Simulation summary

| crystal | space group | case | theory | remark | result |
|---|---|---|---|---|---|
| In$_2$SnTe | I$\bar{4}$2d, #122 | Pd$_\text{In}$ | r2SCAN+rVV10, against HSE06's band edges | - | acceptor ionization energy 0.17 eV; deepest defect energy level (above the VBM or below the CBM, whichever is closer) 0.17 eV |
| Y$_3$BBr$_3$ | I4$_1$32, #214 | (100) face | DFT (r2SCAN) | on (100), next to B and Y | r2SCAN energy of H$_2$ fragments coadsorbed on neighboring sites -0.88 eV |
| SiTeS | P2$_1$/c, #14 | - | r2SCAN+rVV10 | - | ΔH$_f$ -0.4 eV per atom |
| ZnMn2Se4 | Fd-3m | - | DFT (r2SCAN) | - | ΔH$_f$ -0.8 eV per atom |